First-principles data

[DFT (r2SCAN)] amorphous InGaZnO4, Ga atom (bonded to 5 O; 2.75 Å from the defect) at an O vacancy holding one H (charge -1; as H on metal; the missing O was bonded to 1 In, 1 Ga and 1 Zn; nearest metals In at 1.9 Å, Ga at 2.1 Å, Zn at 2.1 Å, Ga at 2.8 Å and Ga at 3.2 Å) (remark: not checked against measurements; a learned potential made the glass; it may ionize in a larger cell; metals trap two of the electrons, and in HSE06 such forms are almost never as stable as charge +1; without the cell's charged background, about 0.2 eV higher per unit of positive charge; with the core hole its sign may differ): initial-state Ga 1s binding-energy shift (relative to its element's mean in the defect-free film) = 0.12 eV, initial-state Ga 1s binding-energy shift (relative to the same atom without the defect) = 0.01 eV